Task: estimate the r2SCAN meta-GGA result for Y6RuZn5 (space group Cmmm).
Answer: mean interband ε″ (800–2500 nm) 27

Task: estimate the r2SCAN meta-GGA result for TiZnSn (space group Amm2, orthorhombic).
Answer: mean interband ε″ (800–2500 nm) 30

Task: estimate the r2SCAN meta-GGA result for Rh₂GaP (space group P2₁/c, monoclinic).
Answer: mean interband ε″ (800–2500 nm) 22

Task: estimate the r2SCAN meta-GGA result for Sr₃Sn₄ (space group Immm, orthorhombic).
Answer: mean interband ε″ (800–2500 nm) 13

Q: What does r2SCAN meta-GGA give for PrPt (space group Cmcm, orthorhombic)?
A: The mean interband ε″ (800–2500 nm) is 17.

Q: What does r2SCAN meta-GGA give for ZnZrTe₂ (space group Amm2, orthorhombic)?
A: The mean interband ε″ (800–2500 nm) is 21.

Q: What does r2SCAN meta-GGA give for Pt₉Ga₃B₄ (space group P6̄2c, hexagonal)?
A: The mean interband ε″ (800–2500 nm) is 31.

Q: What does r2SCAN meta-GGA give for SrNi₄Al₈ (space group I4/mmm, tetragonal)?
A: The mean interband ε″ (800–2500 nm) is 39.

Q: What does r2SCAN meta-GGA give for SrHfZrIr₂ (space group I4̄m2, tetragonal)?
A: The mean interband ε″ (800–2500 nm) is 22.

Q: What does r2SCAN meta-GGA give for Y₂SiB₃ (space group Fmmm, orthorhombic)?
A: The mean interband ε″ (800–2500 nm) is 8.0.

Task: estimate the r2SCAN meta-GGA result for Sc₃Ni₂Ru (space group P4/mmm, tetragonal).
Answer: mean interband ε″ (800–2500 nm) 33

Task: estimate the r²SCAN+rVV10 result for Cu₂SbTe₂ (space group P6₃/mmc, hexagonal).
Answer: mean interband ε″ (800–2500 nm) 47

Q: What does r2SCAN meta-GGA give for Pd3Ag4Bi (space group I4/mmm)?
A: The mean interband ε″ (800–2500 nm) is 42.

Task: estimate the r2SCAN meta-GGA result for AcMgTlH (space group P4/nmm, tetragonal).
Answer: mean interband ε″ (800–2500 nm) 18

Q: What does r2SCAN meta-GGA give for Ca₃Ge₅ (space group Cmcm, orthorhombic)?
A: The mean interband ε″ (800–2500 nm) is 24.

Q: What does r2SCAN meta-GGA give for Ba₂Pt₆SiSb (space group C2/m, monoclinic)?
A: The mean interband ε″ (800–2500 nm) is 28.

Q: What does r2SCAN meta-GGA give for Hf₂MnAg (space group P4/mmm, tetragonal)?
A: The mean interband ε″ (800–2500 nm) is 27.

Q: What does r2SCAN meta-GGA give for Zr3Co2NiAl3 (space group P-62m)?
A: The mean interband ε″ (800–2500 nm) is 27.

Q: What does r2SCAN meta-GGA give for Ta₃ZnC₂ (space group P6₃/mmc, hexagonal)?
A: The mean interband ε″ (800–2500 nm) is 33.

Q: What does r2SCAN meta-GGA give for Zr2VMn3 (space group P63/mmc)?
A: The mean interband ε″ (800–2500 nm) is 38.

Task: estimate the r2SCAN meta-GGA result for Ta₂Ru₅AlB₂ (space group P4/mbm, tetragonal).
Answer: mean interband ε″ (800–2500 nm) 18

Q: What does r2SCAN meta-GGA give for V₂Ga₅ (space group P4/mbm, tetragonal)?
A: The mean interband ε″ (800–2500 nm) is 31.

Q: What does r2SCAN meta-GGA give for Rh₂IrIn₃ (space group Cmmm, orthorhombic)?
A: The mean interband ε″ (800–2500 nm) is 22.

Q: What does r2SCAN meta-GGA give for Pd₄Au₅Bi (space group C2/m, monoclinic)?
A: The mean interband ε″ (800–2500 nm) is 53.

Q: What does r2SCAN meta-GGA give for Rh₂MoIn (space group P4/mmm, tetragonal)?
A: The mean interband ε″ (800–2500 nm) is 42.

Q: What does r2SCAN meta-GGA give for Y₆PdSi₂ (space group P6̄2m, hexagonal)?
A: The mean interband ε″ (800–2500 nm) is 31.

Task: estimate the r2SCAN meta-GGA result for LaCo₂ (space group P6/mmm, hexagonal).
Answer: mean interband ε″ (800–2500 nm) 29

Q: What does r2SCAN meta-GGA give for Pd₆Ag₅As (space group Immm, orthorhombic)?
A: The mean interband ε″ (800–2500 nm) is 40.

Q: What does r2SCAN meta-GGA give for WMoCr (space group P3m1, trigonal)?
A: The mean interband ε″ (800–2500 nm) is 43.

Q: What does r2SCAN meta-GGA give for CaYNi₂P₂ (space group P3̄m1, trigonal)?
A: The mean interband ε″ (800–2500 nm) is 25.

Q: What does r2SCAN meta-GGA give for Mo12AlGe3 (space group Pmmm)?
A: The mean interband ε″ (800–2500 nm) is 41.

Task: estimate the r2SCAN meta-GGA result for La₃Pd₅ (space group P6̄2m, hexagonal).
Answer: mean interband ε″ (800–2500 nm) 34